Calculations on Tl3AsS3 (R3m) with r2SCAN+rVV10 and r2SCAN yield a maximum e33 over all directions of 0.69 C m⁻², a max. longitudinal piezo coefficient d of 24.4 pC/N, a maximum shear piezoelectric coefficient d of 37.9 pC/N, a magnitude of dh of 14.1 pC/N, a longitudinal g_max of 132 mV m/N and a largest squared electromechanical coupling coefficient for thickness vibration of 7.1 %.
With r2SCAN + spin-orbit coupling, we obtain for rhombohedral strontium calcium telluride (SrCaTe2) (R-3m, no. 166) an intrinsic S at 900 K of -267 μV/K.
Calculations on cubic barium bismuth iridium oxide (Ba2BiIrO6) (Fm-3m, no. 225) with r²SCAN (remark: has imaginary modes) yield a lowest phonon frequency ω_min (imaginary shown as negative) of -525 1/cm.
Calculations on tetragonal barium ruthenium oxide (BaRu6O12) (P4/n, no. 85) (600 K) with r²SCAN yield a cubic-to-harmonic force ratio in percent at classical thermal displacements of 23 and a % of heat-carrying phonon scattering from 4ph processes of 7.
With r²SCAN, we obtain for Ca4Ta6O19 (I23) an average on-site force constant of Ca of 88 N/m, an average on-site force constant of Ta of 489 N/m and an average on-site force constant of O of 223 N/m.
With r²SCAN, we obtain for tetragonal magnesium cadmium oxide (MgCd4O5) (I4/m, no. 87) a band center of the strongest IR absorption of 240 1/cm, an intensity of the strongest IR band of 1900 km/mol, a total infrared intensity of 6281 km/mol and a maximum polar LO phonon wavenumber of 520 1/cm.
Calculations on tetragonal ytterbium ruthenium phosphide (YbRu2P2) (I4/mmm, no. 139) with r²SCAN yield a nearest-neighbour bond length d(Ru–P) of 2.33 angstrom and a nearest-neighbour bond length d(Yb–P) of 3.10 angstrom.
Calculations on ZnP4 (P41212) with r²SCAN yield a heat of formation of -0.15 eV per atom.